Calculated properties

Crystal & Space group & System & Theory & Remark & Computed band gap [eV] \\
\hline
fluorite-type cobalt disilicide & - & -1% uniaxial strain parallel to [111] & r2SCAN-L & - & 0.00 \\
Al4P3As & No. 160 & (0001) biaxial strain, ε∥ = -1.5%, ε⊥ = 0 & DFT-HSE06 & - & 1.89 \\
TiSiC2 & P-4m2 & -1% uniaxial strain along [001] & HSE12s & - & 1.07 \\
CGe2Si5 & No. 121 & [110], [001] shear strain component = +0.75% & GW (G₀W₀@HSE06) & - & 0.91 \\
B2PAs & No. 115 & -1.5% (100) biaxial strain & TASK & - & 1.15 \\
GeSi3 & No. 115 & +0.75% (001) biaxial strain & DFT-PBEsol & - & 0.29 \\
In3Al3Sb2As4 & No. 156 & under an applied pressure of 4 GPa & DFT-r2SCAN & - & 0.86 \\
HfZrTiTeSe5 & No. 1 & - & DFT-r2SCAN & doubtful: the gap is so narrow that the bands may be crossed or inverted & 0.12 \\